According to HSE06 hybrid DFT, Nd<sub>2</sub>SiS<sub>5</sub> in P2<sub>1</sub>/c has a volume of 22.5 Å³ per atom.
At the r2SCAN meta-GGA level, CuBSeS in Cc shows a formation energy per atom of -0.31 eV/atom.
According to HSE06 hybrid DFT, CuAs<sub>2</sub>O<sub>6</sub> in C2/m has a max. atomic moment of 0.81 μ_B, a saturation magnetization of 0.00 T and an energy advantage of parallel spin alignment over the best alternative arrangement of -6 meV per magnetic atom.
According to r2SCAN meta-GGA, ordered Ba<sub>0.5</sub>Sr<sub>0.5</sub>Nb<sub>2</sub>N<sub>4</sub> in P-31m has a calculated E<sub>g</sub> of 2.65 eV.
At the r2SCAN+rVV10 level, Be<sub>2</sub>BaSi<sub>2</sub>O<sub>7</sub> in Pmn2<sub>1</sub> shows a net spin moment of 0.00 μB per atom.
At the vdW-DF-cx level, α-GaGeTe shows a net spin moment of 0.00 μB per atom.
According to r2SCAN meta-GGA, Ba2La2Se5 in Cmce has a calculated E<sub>g</sub>^dir of 1.79 eV.
According to r2SCAN meta-GGA, the (210) surface of BeAl2SiN4 in Pc has an IE (semilocal DFT) of 6.45 eV and an electron affinity (semilocal DFT) of 0.70 eV.
According to r2SCAN+rVV10, Ta5Te2 in I4/mmm (no spin) has a theoretical density of 12.99 g/cm³, an E<sub>coh</sub> per atom of 6.82 eV/atom and a DOS(E<sub>F</sub>) of 0.539 per eV per atom.
According to r2SCAN meta-GGA, elpasolite InNaCs<sub>2</sub>F<sub>6</sub> has a formation energy per atom of -3.02 eV/atom.
According to r2SCAN meta-GGA, AlTaTi<sub>2</sub>C<sub>2</sub>(10-10) surface in P6<sub>3</sub>/mmc has a surface energy σ of 2.15 J/m².
At the HSE06 hybrid DFT level, BiK<sub>3</sub>As<sub>6</sub>Se<sub>12</sub> in P-3 shows a calculated E<sub>g</sub> of 2.08 eV.
At the r2SCAN meta-GGA level, BeRu<sub>2</sub>Nb in Fm-3m shows a volume of 13.5 Å³ per atom.
At the r2SCAN meta-GGA level, La2Al3Si in Pmm2 shows a net spin moment of 0.00 μB per atom.
According to GGA-PBEsol, Al<sub>4</sub>Hf<sub>3</sub>C<sub>6</sub> in R-3m has a volume of 11.8 Å³ per atom.
At the r2SCAN meta-GGA level, GaZn<sub>2</sub>CuSe<sub>4</sub> in I-4 shows an electron effective mass of 0.11 mₑ.
At the HSE06 hybrid DFT level, orthorhombic cesium neodymium copper selenide CsNd2CuSe4 in Cmcm (remark: 4f levels left out) shows a calculated E<sub>g</sub> of 1.65 eV.
In experiments on SnCa2O4 (Pbam), the band gap is 5.05 eV. At the HSE06 hybrid DFT level, SnCa<sub>2</sub>O<sub>4</sub> in Pbam shows a calculated E<sub>g</sub>^dir of 4.62 eV and a calculated band gap with SOC of 4.53 eV.
At the r2SCAN+rVV10 level, Ag<sub>2</sub>BaSiTe<sub>4</sub> in I222 shows a volume of 31.6 Å³ per atom.
According to GGA-PBEsol, Ta<sub>4</sub>N<sub>5</sub> in I4/m has a formation energy per atom of -1.26 eV/atom.
According to DD-r2SCANH with spin-orbit coupling, BeZn<sub>2</sub>O<sub>3</sub> in Imm2 has a calculated E<sub>g</sub> of 4.83 eV.
At the r2SCAN meta-GGA level, Pd<sub>2</sub>Ti(112) surface in I4/mmm shows a surface energy σ of 1.78 J/m².
According to r2SCAN+rVV10, minrecordite (CaZnC<sub>2</sub>O<sub>6</sub>) has a K<sub>0</sub> of 110 GPa.
At the r2SCAN meta-GGA level, TaLi<sub>6</sub>RbO<sub>6</sub> in R-3m shows a K<sub>0</sub> of 102 GPa.
According to r2SCAN meta-GGA, ZnMg<sub>2</sub> in Fm-3m has a volume of 22.0 Å³ per atom.
At the r2SCAN meta-GGA level, Co<sub>15</sub>GeB<sub>16</sub> in Cm shows a net spin moment of 0.00 μB per atom.
According to DD-RSH-CAM with spin-orbit coupling, ordered InSe<sub>0.75</sub>S<sub>0.25</sub> in P6<sub>3</sub>/mmc has a calculated bandgap difference (lowest direct − fundamental, DD-RSH-CAM) of 0.00 eV.
According to r2SCAN meta-GGA, a neutral vacant manganese site (Va<sub>Mn</sub>) in Sn<sub>2</sub>Pd<sub>5</sub>Mn<sub>3</sub> in R-3m (Mn-rich) has a defect formation enthalpy ΔH<sub>f</sub> of 1.05 eV.
At the r2SCAN+rVV10 level, LaBi3Se6 in P21/m shows a theoretical density of 7.04 g/cm³, an energy above the lowest-energy combination of other phases of 3 meV/atom and an E<sub>coh</sub> per atom of 3.72 eV/atom.
According to HSE06 hybrid DFT, Hf<sub>3</sub>Mg in Pm-3m has a calculated E<sub>g</sub> of 0.00 eV.
According to r2SCAN meta-GGA, Tc2FeGe3 in Cmmm has a volume of 16.5 Å³ per atom.
According to r2SCAN+U, orthorhombic Dy2FeO7Sb in Imma (remark: 4f moments left out) has a max. atomic moment of 4.02 μ_B, a saturation magnetization of 0.00 T and an energy advantage of parallel spin alignment over the best alternative arrangement of -59 meV per magnetic atom.